Simulation summary

Compound & Symmetry & Case & Method & Nearest-neighbour W–O distance, charge state 0 [Å] \\
\hline
HZO (HfZrO4) & P-1 & W interstitial defect, an ordered alloy & DD-RSH-CAM & 2.10 \\